Calculated properties

## Mg2Ag5Ga3 [C2/c]
r2SCAN results
net magnetic moment: 0.00 μB per atom

## Ba2MnB6O12 [R-3]
r2SCAN results
remark: the magnetic order is undecided
net magnetic moment: 0.24 μB per atom

## Ca4Bi2O [I4/mmm]
r2SCAN+rVV10 results
net magnetic moment: 0.00 μB per atom

## LuHg5 [Cmmm]
r2SCAN results
net magnetic moment: 0.00 μB per atom

## Cu3VTe2Se2 [Cmm2]
r2SCAN+rVV10 results
net magnetic moment: 0.00 μB per atom

## orthorhombic La2TiO5
r2SCAN results
net magnetic moment: 0.00 μB per atom

## Ba3RhZn3 [C2/m]
r2SCAN results
net magnetic moment: 0.00 μB per atom

## La2Ni [Pnma]
r2SCAN results
net magnetic moment: 0.00 μB per atom

## Y6Bi17FeO36 [P1]
r2SCAN results
remark: the magnetic order is undecided
net magnetic moment: 0.08 μB per atom

## GeS2 [P42/nmc]
r2SCAN+rVV10 results
net magnetic moment: 0.00 μB per atom

## Ga2AlN3 [Imm2]
r2SCAN+rVV10 results
net magnetic moment: 0.00 μB per atom

## W15Mo16Fe [F-43m]
r2SCAN results
remark: the magnetic order is undecided
net magnetic moment: 0.09 μB per atom

## Cu5In [P-62m]
r2SCAN results
net magnetic moment: 0.00 μB per atom

## Mg2GeO4 [Pnma]
r2SCAN results
net magnetic moment: 0.00 μB per atom

## UCCl [C2/m]
r2SCAN+rVV10 results
net magnetic moment: 0.00 μB per atom

## LiZn2GaSe4 [I-42m]
r2SCAN+rVV10 results
net magnetic moment: 0.00 μB per atom

## ordered CdTe0.75Se0.25 [Pmm2]
r2SCAN+rVV10 results
net magnetic moment: 0.00 μB per atom

## Er6CoTe2 [Amm2]
r2SCAN+rVV10 results
remark: 4f moments left out; the magnetic order is undecided
net magnetic moment: 0.00 μB per atom

## Cu3SiSe4 [I-42m]
HSE06+D3 results
net magnetic moment: 0.00 μB per atom

## Hf5CoSb2 [I4/mcm]
r2SCAN results
net magnetic moment: 0.27 μB per atom

## BaHoAgS3 [C2/m]
HSE06+D3 results
remark: 4f moments left out
net magnetic moment: 0.00 μB per atom

## NaLaPdO3 [C2/m]
r2SCAN results
net magnetic moment: 0.00 μB per atom

## SrSn4O9 [P321]
r2SCAN results
net magnetic moment: 0.00 μB per atom

## BaAs2 [Pc]
r2SCAN+rVV10 results
net magnetic moment: 0.00 μB per atom